Calculated properties

| Formula | Space group | Method | Result |
|---|---|---|---|
| Y5ScPd6 intermetallic | Immm | r²SCAN | V_zz(Sc) -0.42 ×10²¹ V/m²; Sc-site field-gradient asymmetry parameter 0.65; magnitude of C_Q(Sc) 2.21 MHz; highest-frequency Sc NQR line 0.452 MHz |
| MgRb2P2Se6 | P21/c | r²SCAN+rVV10 | V_zz(Rb) -2.29 ×10²¹ V/m²; Rb-site field-gradient asymmetry parameter 0.92; magnitude of C_Q(Rb) 7.39 MHz; highest-frequency Rb NQR line 4.18 MHz; V_zz(Mg) 0.60 ×10²¹ V/m²; Mg-site field-gradient asymmetry parameter 0.17 |
| ZnGdAsO | P4/nmm | r²SCAN | V_zz(Gd) 15.7 ×10²¹ V/m²; Gd-site field-gradient asymmetry parameter 0.00; magnitude of C_Q(Gd) 483 MHz; highest-frequency Gd NQR line 242 MHz; V_zz(Zn) -0.86 ×10²¹ V/m²; Zn-site field-gradient asymmetry parameter 0.00 |
| CaNi2Ir3 intermetallic | P6/mmm | r²SCAN | V_zz(Ca) 0.96 ×10²¹ V/m²; Ca-site field-gradient asymmetry parameter 0.00; magnitude of C_Q(Ca) 0.950 MHz; highest-frequency Ca NQR line 0.204 MHz; V_zz(Ni) -0.79 ×10²¹ V/m²; Ni-site field-gradient asymmetry parameter 0.00 |
| Zr8Ge2C3N3 | P-3m1 | r²SCAN | V_zz(Ge) -20.3 ×10²¹ V/m²; Ge-site field-gradient asymmetry parameter 0.00; magnitude of C_Q(Ge) 96.3 MHz; highest-frequency Ge NQR line 16.1 MHz |
| Rb2Cu3PdF12 | R-3m | r²SCAN+U | V_zz(Rb) 0.41 ×10²¹ V/m²; Rb-site field-gradient asymmetry parameter 0.41; magnitude of C_Q(Rb) 1.32 MHz; highest-frequency Rb NQR line 0.680 MHz; V_zz(Cu) -21.5 ×10²¹ V/m²; Cu-site field-gradient asymmetry parameter 0.06 |
| Ca3TaNb2N6 | C2/m | r²SCAN | V_zz(Ta) -4.62 ×10²¹ V/m²; Ta-site field-gradient asymmetry parameter 0.06; magnitude of C_Q(Ta) 354 MHz; highest-frequency Ta NQR line 75.8 MHz; V_zz(Nb) -2.24 ×10²¹ V/m²; Nb-site field-gradient asymmetry parameter 0.02 |
| BaAu4Al8Ge (barium gold aluminum germanide) | P4mm | r²SCAN | V_zz(Ba) 7.89 ×10²¹ V/m²; Ba-site field-gradient asymmetry parameter 0.00; magnitude of C_Q(Ba) 45.0 MHz; highest-frequency Ba NQR line 22.5 MHz; V_zz(Ge) 0.80 ×10²¹ V/m²; Ge-site field-gradient asymmetry parameter 0.00 |
| YPt4Zn2Al intermetallic | R-3m | r²SCAN | V_zz(Al) -1.14 ×10²¹ V/m²; Al-site field-gradient asymmetry parameter 0.00; magnitude of C_Q(Al) 4.06 MHz; highest-frequency Al NQR line 1.22 MHz |
| Rb3TlBe2F8 (rubidium thallium beryllium fluoride) | P-3m1 | r²SCAN | V_zz(Tl) -10.5 ×10²¹ V/m²; Tl-site field-gradient asymmetry parameter 0.00; V_zz(Be) -0.166 ×10²¹ V/m²; Be-site field-gradient asymmetry parameter 0.00; magnitude of C_Q(Be) 0.212 MHz; highest-frequency Be NQR line 0.106 MHz |
| TiV5Sn2 intermetallic | P-4m2 | r²SCAN | V_zz(Ti) -1.67 ×10²¹ V/m²; Ti-site field-gradient asymmetry parameter 0.81; magnitude of C_Q(Ti) 9.97 MHz; highest-frequency Ti NQR line 1.99 MHz; V_zz(Sn) -2.97 ×10²¹ V/m²; Sn-site field-gradient asymmetry parameter 0.73 |
| Ba4Au3Ga intermetallic | Pmm2 | r²SCAN | V_zz(Ga) 4.06 ×10²¹ V/m²; Ga-site field-gradient asymmetry parameter 0.65; magnitude of C_Q(Ga) 16.8 MHz; highest-frequency Ga NQR line 8.96 MHz |